Computed values

Q: What does r2SCAN+U give for CoTiV4O12 (C2)?
A: The band gap pressure coefficient is 2.7 meV/GPa, the computed volumetric deformation potential of the energy gap is -0.14 eV, the computed a_V (lowest direct gap) is -0.28 eV, the volume dependence of the magnetic moment, ∂ln m/∂ln V is 0.08 and the bulk modulus B is 51.6 GPa.

Q: What does r2SCAN+rVV10 give for C15H9BF2O3 (P-1, #2)?
A: The electron effective mass is 7.60 mₑ.

Task: estimate the r²SCAN result for LaPd2Si (lanthanum palladium silicide) (Cmcm, #63).
Answer: average volume of lanthanum atoms by Bader partitioning 21.6 Å^3, average volume of palladium atoms by Bader partitioning 21.8 Å^3 and average volume of silicon atoms by Bader partitioning 14.8 Å^3

Task: estimate the r²SCAN result for Au2Ge (gold germanide) (C2/m, #12).
Answer: computed band gap with SOC 0.00 eV

Task: estimate the r²SCAN result for BaMg2RuGa intermetallic (P4/mmm, #123).
Answer: wavelength of the dip in reflectivity 650 nm and R at the reflectance dip 30 %

Q: What does r²SCAN give for Sr5Zn2Al (I4/mcm)?
A: The first-neighbor distance r(Zn–Zn) is 2.43 Å, the d_NN(Sr–Zn) is 3.39 Å and the d_NN(Sr–Al) is 3.51 Å.

Task: estimate the r²SCAN result for Cr2TiS4 (chromium titanium sulfide) (Cm, #8).
Answer: volume 17 Å3/atom

Q: What does r²SCAN give for TbTmCu2O2Se2 (P4mm, #99)?
A: The volume is 16 Å3/atom.

Task: estimate the r²SCAN result for La2TaIr3Si4 (P-4m2).
Answer: small-sphere absorption in water over the 400–700 nm range 16 μm²/μm³ and small-sphere absorption in water over the 700–1350 nm range 6.2 μm²/μm³

Task: estimate the r²SCAN result for Rb2KPaF8 (rubidium potassium protactinium fluoride) (I-4m2, #119).
Answer: mean atoms-in-molecules (AIM) charge on Rb 0.92 e, mean atoms-in-molecules (AIM) charge on K 0.91 e, mean atoms-in-molecules (AIM) charge on Pa 3.29 e and mean atoms-in-molecules (AIM) charge on F -0.75 e

Q: What does r2SCAN+rVV10 give for CsEuAg2Te4 (cesium europium silver telluride) (P4mm, #99)?
A: The Eu magnetic moment is 6.80 μB.

Task: estimate the r²SCAN result for Ga3Sn intermetallic (Fm-3m, #225).
Answer: per-atom electron population of the occupied Sn(5p) states 2.2 and Sn 5p-band center vs. E_F (occupied states) -3.79 eV

Q: What does r²SCAN give for ScHfPt4Ge2 (scandium hafnium platinum germanide) (Amm2, #38)?
A: The interband part of Im ε(ω) at a photon energy of 0.5 eV is 26, the interband part of Im ε(ω) at a photon energy of 0.75 eV is 16, the interband part of Im ε(ω) at a photon energy of 1 eV is 16, the interband part of Im ε(ω) at a photon energy of 1.25 eV is 14, the interband part of Im ε(ω) at a photon energy of 1.5 eV is 15 and the interband part of Im ε(ω) at a photon energy of 2 eV is 20.

Task: estimate the r²SCAN result for V2MnGa (Immm).
Answer: L* 79, a* value -1, b* coordinate in CIELAB colour space -2 and C* (CIELAB color) 2

Task: estimate the r2SCAN+rVV10 result for C14H11NO4S (P-1, #2).
Answer: volume 10 Å3/atom

Task: estimate the r2SCAN+rVV10 result for Tl2TcBr4Cl2 (C2/m, #12).
Answer: Tl-site V_zz 2.47 ×10²¹ V/m², electric field gradient asymmetry η at the thallium nucleus 0.96, Tc-site V_zz -4.07 ×10²¹ V/m², electric field gradient asymmetry η at the technetium nucleus 0.07, magnitude of e²qQ/h at the Tc site 12.7 MHz and maximum technetium nuclear quadrupole resonance (NQR) frequency 2.12 MHz

Q: What does r²SCAN give for Nb5Sb (niobium antimonide) (Cmmm, #65)?
A: The optical reflectivity R at 450 nm is 51 %, the optical reflectivity R at 550 nm is 54 %, the optical reflectivity R at 633 nm is 62 % and the optical reflectivity R at 650 nm is 62 %.

Q: What does r²SCAN give for ZrTa5 intermetallic (Cmmm, #65)?
A: The ΔH_f is 0.1 eV atom⁻¹.

Q: What does r2SCAN+rVV10 give for CaNb2F12 (calcium niobium fluoride) (C2, #5)?
A: The stiffness matrix element C11 is 29.7 GPa, the stiffness matrix element C12 is 9.6 GPa, the stiffness matrix element C13 is 11.7 GPa, the stiffness matrix element C22 is 30.0 GPa, the stiffness matrix element C23 is 9.3 GPa and the stiffness matrix element C33 is 43.1 GPa.

Task: estimate the r2SCAN shifted to the HSE06 gap result for Eu2SiO3Cl2 (I4/m, #87).
Answer: ordinary refractive index at 589 nm 1.84 and n (E ∥ c, λ = 589 nm) 1.82

Task: estimate the r²SCAN result for PrCu3Ru4O12 (praseodymium copper ruthenium oxide) (Im-3, #204).
Answer: d_NN(Cu–O) 1.93 Å, d_NN(Ru–O) 2.00 Å and d_NN(Pr–O) 2.63 Å

Task: estimate the r²SCAN result for CrMn6SnN2 (chromium manganese tin nitride) (P4/mmm, #123).
Answer: ΔH_f -0.3 eV atom⁻¹

Q: What does r²SCAN give for Ti4NbRu3 intermetallic (Pmmm, #47)?
A: The small-sphere absorption in water over the 400–700 nm range is 9.3 μm²/μm³ and the small-sphere absorption in water over the 700–1350 nm range is 4.4 μm²/μm³.

Q: What does r²SCAN give for Ag4ZnIn2 intermetallic (C2/m, #12)?
A: The optical dielectric constant (real part, 633 nm) is -20 and the imaginary relative permittivity (2nk) at 633 nm is 20.